With HSE06, we obtain for Cr2MgSe4 in C2/m a calculated band gap of 1.07 eV.
Calculations on Cs2HfB2O6 in R-3m with HSE06 yield a calculated band gap of 5.61 eV.
With HSE06, we obtain for K3NdP2O8 in P2_1/m (remark: 4f levels left out) a calculated band gap of 6.76 eV.
Calculations on TiYO3F in C2/m with HSE06 yield a calculated band gap of 5.27 eV.
Calculations on GaInTe3 in Cc with HSE06 yield a calculated band gap of 1.42 eV.
Calculations on CrScOS2 in Pnma with HSE06 yield a calculated band gap of 2.35 eV.
Calculations on In5Sb3S3 in Pmm2 with HSE06 yield a calculated band gap of 0.44 eV.
Calculations on AgAsO2 in C2 with DD-RSH-CAM with spin-orbit coupling yield a calculated band gap of 4.80 eV.